| formula | system | functional | remark | result |
|---|---|---|---|---|
| InGaZnO4 in the amorphous phase | Zn atom (bonded to 5 O at 1.96 to 2.30 Å), defect-free, quenched sample 3 | r2SCAN with semicore states | such values missed their lab check; a learned potential made the glass | ⁶⁷Zn quadrupolar coupling constant C_Q 26.8 MHz |
| a-In–Ga–Zn–O with cation ratio In:Ga:Zn = 1:1:2 | Zn atom (bonded to 4 O; 2.47 Å from the defect) at an O vacancy holding two H (charge +2; as one H on metal and a hydroxyl; the missing O was bonded to 2 In and 2 Zn; nearest metals In at 2.0 Å, Zn at 2.5 Å, In at 2.8 Å, Zn at 3.1 Å and Zn at 3.5 Å) | HSE06 on r2SCAN geometries | such values missed their lab check; a learned potential made the glass | ⁶⁷Zn quadrupolar coupling constant C_Q 23.6 MHz |
| amorphous Ga-Zn-O with Ga:Zn = 1:2 | Zn atom (bonded to 4 O; 3.37 Å from the defect) at interstitial H (charge -1; as H on metal; nearest metals Zn at 1.7 Å, Zn at 1.7 Å, Zn at 2.6 Å, Ga at 2.6 Å and Zn at 3.4 Å) | HSE06 on r2SCAN geometries | such values missed their lab check; a learned potential made the glass; usually not the lowest form at this charge | ⁶⁷Zn quadrupolar coupling constant C_Q 27.0 MHz |
| a-In–Ga–Zn–O with cation ratio In:Ga:Zn = 2:3:1 | Zn atom (bonded to 4 O; 3.61 Å from the defect) at an O vacancy (charge 0; the missing O was bonded to 1 In and 2 Ga; nearest metals In at 1.4 Å, Ga at 2.0 Å, Ga at 2.5 Å, Zn at 3.5 Å and Ga at 3.5 Å) | LAK on r2SCAN geometries | such values missed their lab check; a learned potential made the glass | ⁶⁷Zn quadrupolar coupling constant C_Q -23.1 MHz |
| amorphous In-Ga-Zn oxide (In:Ga:Zn = 5:1:6) | Zn atom (bonded to 4 O; 3.46 Å from the defect) at an O vacancy (charge +2; the missing O was bonded to 2 In and 1 Zn; nearest metals Zn at 2.1 Å, In at 2.4 Å, In at 2.4 Å, Zn at 3.0 Å and In at 3.3 Å) | r2SCAN | such values missed their lab check; a learned potential made the glass; includes a lasting rearrangement of the glass | ⁶⁷Zn quadrupolar coupling constant C_Q 18.0 MHz; η (EFG) 0.69 |
| amorphous In-Ga-Zn oxide (In:Ga:Zn = 1:3:2) | Zn atom (bonded to 4 O; 3.44 Å from the defect) at interstitial H (charge -1; as H on metal; nearest metals Ga at 1.5 Å, Zn at 2.5 Å, In at 2.5 Å, Ga at 3.0 Å and Zn at 3.4 Å) | r2SCAN | such values missed their lab check; a learned potential made the glass; usually not the lowest form at this charge | ⁶⁷Zn quadrupolar coupling constant C_Q 22.2 MHz; η (EFG) 0.28 |
| a-In–Ga–Zn–O with cation ratio In:Ga:Zn = 2:1:2 | Zn atom (bonded to 5 O; 3.58 Å from the defect) at interstitial H (charge -1; as H on metal; nearest metals Zn at 1.6 Å, Zn at 1.7 Å, Ga at 2.8 Å, Zn at 3.3 Å and Ga at 3.3 Å) | r2SCAN | such values missed their lab check; a learned potential made the glass; usually not the lowest form at this charge | ⁶⁷Zn quadrupolar coupling constant C_Q -22.4 MHz; η (EFG) 0.56 |
| amorphous In-Zn-O with In:Zn = 1:1 | Zn atom (bonded to 4 O; 3.02 Å from the defect) at interstitial H (charge -1; as a hydroxyl; nearest metals Zn at 2.5 Å, Zn at 2.6 Å, Zn at 2.7 Å, In at 2.8 Å and Zn at 3.0 Å) | HSE06 on r2SCAN geometries | such values missed their lab check; a learned potential made the glass; it may ionize in a larger cell; metals trap two of the electrons, and in HSE06 such forms are almost never as stable as charge +1; includes a lasting rearrangement of the glass | ⁶⁷Zn quadrupolar coupling constant C_Q 33.9 MHz |
| a-In–Ga–Zn–O with cation ratio In:Ga:Zn = 1:4:1 | Zn atom (bonded to 4 O; 2.53 Å from the defect) at interstitial H (charge -1; as a hydroxyl; nearest metals Ga at 2.4 Å, Zn at 2.5 Å, Zn at 2.5 Å, Ga at 2.8 Å and In at 3.0 Å) | r2SCAN | such values missed their lab check; a learned potential made the glass; it may ionize in a larger cell; metals trap two of the electrons, and in HSE06 such forms are almost never as stable as charge +1 | ⁶⁷Zn quadrupolar coupling constant C_Q 39.6 MHz; η (EFG) 0.51 |
| a-In–Ga–Zn–O with cation ratio In:Ga:Zn = 1:3:6 | Zn atom (bonded to 3 O; to 4 O without the defect; 2.38 Å from the defect) at an O vacancy (charge +2; the missing O was bonded to 2 Ga and 2 Zn; nearest metals Zn at 2.4 Å, Ga at 2.4 Å, Zn at 2.5 Å, Ga at 3.0 Å and Zn at 3.1 Å) | HSE06 on r2SCAN geometries | such values missed their lab check; a learned potential made the glass | ⁶⁷Zn quadrupolar coupling constant C_Q 62.0 MHz |